Simulation summary

DFT-r2SCAN run on BaNiP2O7 [No. 2] finished: maximum site-projected spin moment = 1.720 μ_B